DFT results

When Cs2F5Ni (space group P4/mmm, #123) is calculated with HSE06, the a-axis length is 6.450 Å, the unit-cell edge length c is 4.125 Å, the density ρ is 4.059 g cm⁻³, the average distance from each atom to its closest neighbor is 2.165 Å, the minimum first-shell coordination distance d_min of Cs is 3.111 Å and the first-shell Cs bond distance (max.) is 3.225 Å.
We ran r2SCAN on CdCu2GeSSe3 (space group Cm, #8) (pressure: 4 GPa) and found that its a-axis length is 7.928 Å, its lattice parameter b is 7.953 Å, its unit-cell edge length c is 6.630 Å, its density ρ is 5.725 g cm⁻³, its average distance from each atom to its closest neighbor is 2.317 Å and its minimum first-shell coordination distance d_min of S is 2.226 Å.
In the lab, CSnTi2 (P63/mmc) shows a density of 6.36 g/cm³. When CSnTi2 (space group R-3m, #166) is calculated with r2SCAN, the a-axis length is 3.175 Å, the unit-cell edge length c is 20.74 Å, the density ρ is 6.229 g cm⁻³ and the average distance from each atom to its closest neighbor is 2.348 Å.
We ran r2SCAN+rVV10 on SnPtS2Se2 (space group C2/m) and found that its a-axis length is 13.37 Å, its lattice parameter b is 3.670 Å, its unit-cell edge length c is 6.349 Å, its density ρ is 6.353 g cm⁻³, its average distance from each atom to its closest neighbor is 2.477 Å and its ∠(a, c) of the conventional cell is 115.9 °.
When CdCl6CsTl (space group P312, #149) ((0001) biaxial strain, ε = +0.75%) is calculated with r2SCAN, the a-axis length is 6.856 Å, the unit-cell edge length c is 7.763 Å, the density ρ is 3.481 g cm⁻³, the average distance from each atom to its closest neighbor is 2.718 Å, the minimum first-shell coordination distance d_min of Cs is 3.497 Å and the first-shell Cs bond distance (max.) is 3.497 Å.
We ran r2SCAN on GaGeV4 (space group P4/mmm, #123) ((001) biaxial strain, ε = -2%) and found that its a-axis length is 3.090 Å, its unit-cell edge length c is 8.324 Å, its density ρ is 7.232 g cm⁻³, its average distance from each atom to its closest neighbor is 2.548 Å, its minimum first-shell coordination distance d_min of V is 2.506 Å and its first-shell V bond distance (max.) is 3.090 Å.
We ran r2SCAN on NiV4 (space group C2/m, #12) ((001) biaxial strain, ε = -3%) and found that its a-axis length is 11.63 Å, its lattice parameter b is 4.153 Å, its unit-cell edge length c is 2.581 Å, its density ρ is 7.034 g cm⁻³, its average distance from each atom to its closest neighbor is 2.416 Å and its minimum first-shell coordination distance d_min of Ni is 2.488 Å.
When Br6Ca2InNa (space group R3, #146) is calculated with r2SCAN, the a-axis length is 7.639 Å, the unit-cell edge length c is 19.80 Å, the density ρ is 3.472 g cm⁻³, the average distance from each atom to its closest neighbor is 2.929 Å and the mean nearest-neighbour (NN) distance of calcium for a coordination number of 6 is 2.899 Å.
We ran HSE06 on Au2ClCs4H (space group P2/m, #10) and found that its a-axis length is 8.668 Å, its lattice parameter b is 5.004 Å, its unit-cell edge length c is 8.813 Å, its density ρ is 4.421 g cm⁻³, its average distance from each atom to its closest neighbor is 3.484 Å and its ∠(a, c) of the conventional cell is 109.1 °.
We ran r2SCAN on Ba2BrCIN2 (space group Cm, #8) (pressure: 1.5 GPa) and found that its a-axis length is 10.57 Å, its lattice parameter b is 4.690 Å, its unit-cell edge length c is 7.785 Å, its density ρ is 4.512 g cm⁻³, its average distance from each atom to its closest neighbor is 2.272 Å and its minimum first-shell coordination distance d_min of Br is 3.320 Å.
Experiment gives unstrained ZnTe (hexagonal high-temperature form, P63mc) a = 4.31, c = 7.09 Å (high-temperature form, above 430 C). Experiment gives unstrained ZnTe (zincblende, F-43m) a density of 5.64 g/cm³. We ran r2SCAN on wurtzite ZnTe (space group P63mc) (-0.75% uniaxial strain along [11-20]) and found that its a-axis length is 4.314 Å, its unit-cell edge length c is 7.106 Å, its density ρ is 5.626 g cm⁻³, its average distance from each atom to its closest neighbor is 2.641 Å, its minimum first-shell coordination distance d_min of Zn is 2.641 Å and its first-shell Zn bond distance (max.) is 2.650 Å.
When γ-nitrogen (N) (pressure: 2 GPa) is calculated with HSE06+D3 (remark: doubtful: two programs disagree under rVV10), the a-axis length is 3.669 Å, the minimum first-shell coordination distance d_min of N is 1.101 Å, the first-shell N bond distance (max.) is 1.101 Å and the dilatation ΔV/V is -21.18 %.
We ran r2SCAN on Hf2NZn (space group P63/mmc, #194) and found that its a-axis length is 3.221 Å, its unit-cell edge length c is 13.82 Å, its density ρ is 11.66 g cm⁻³, its average distance from each atom to its closest neighbor is 2.399 Å, its minimum first-shell coordination distance d_min of Zn is 2.896 Å and its first-shell Zn bond distance (max.) is 3.221 Å.
When InS3Sb (space group C2/m, #12) ((100) biaxial strain, ε = +0.5%) is calculated with r2SCAN+D3(BJ), the a-axis length is 18.86 Å, the lattice parameter b is 4.004 Å, the unit-cell edge length c is 6.496 Å, the density ρ is 4.514 g cm⁻³, the average distance from each atom to its closest neighbor is 2.536 Å and the minimum first-shell coordination distance d_min of In is 2.544 Å.
We ran r2SCAN on Nb2PdSi2 (space group Immm) (-1.5% uniaxial strain along [100]) and found that its a-axis length is 3.713 Å, its lattice parameter b is 5.256 Å, its unit-cell edge length c is 7.755 Å, its density ρ is 7.646 g cm⁻³, its average distance from each atom to its closest neighbor is 2.475 Å and its minimum first-shell coordination distance d_min of Nb is 2.679 Å.
We ran r2SCAN on BBaBrO3Pb (space group P3, #143) ((0001) biaxial strain, ε = +2.4%) and found that its a-axis length is 5.239 Å, its unit-cell edge length c is 6.987 Å, its density ρ is 4.831 g cm⁻³, its average distance from each atom to its closest neighbor is 1.970 Å, its minimum first-shell coordination distance d_min of Ba is 2.606 Å and its first-shell Ba bond distance (max.) is 2.606 Å.